Computed values

Cs4Au2SbAs [Amm2]; DFT (PBEsol); bulk modulus B_0: 16 GPa
wurtzite aluminium arsenide [P63mc], at a pressure of 2 GPa; r2SCAN meta-GGA; length of lattice vector a: 3.971 Å; c-axis length: 6.534 Å; D_calc: 3.793 g/cc; average nearest-neighbor distance: 2.436 Å; minimum distance from As to its nearest neighbors: 2.436 Å; largest As–ligand distance in the first coordination shell: 2.445 Å; vs measured: AlAs (F-43m) at ambient pressure: density = 3.79 g/cm³ (298 K)
In4BAs5 [R3m]; PET-OMat-S (machine-learned potential); formation energy per atom: 0.03 eV/atom
In2GaAlSb4 [I-4]; r2SCAN meta-GGA; conduction-band effective mass: 0.04 m_0
Au2NiIn [I4/mmm]; PBEsol+DMFT; theoretical band gap: 0.00 eV
WMoRu2 [Cmmm]; PET-OMAD-S (machine-learned potential); bulk modulus B_0: 302 GPa
KClF6 [R-3], uniaxial [11-20] strain of +1.5%; DFT-LDA; theoretical band gap: 3.32 eV
HfGe3O8 [C2/m]; r2SCAN meta-GGA; volume: 10.1 Å^3/atom
ordered ZnYCuAs1.5P0.5 [Cm]; r²SCANh+SOC; theoretical band gap: 0.54 eV
ordered Hf0.5Ti0.5O2 [I41md], uniaxial [001] strain of +3.6%; HSE06 hybrid DFT; theoretical band gap: 3.94 eV; vs measured: Hf0.5Ti0.5O2 (orthorhombic, Pbcn): optical gap = 3.42 eV (film, as deposited, indirect allowed transition, XPS Hf:Ti 0.48:0.52, optical absorption)
Ga4P3Bi [P-43m]; SOGGA11-X; theoretical band gap: 2.23 eV
ordered Mg0.25Hg0.25Zn0.5Te [P-4m2]; SevenNet-l3i5 (machine-learned potential); volume: 32.6 Å^3/atom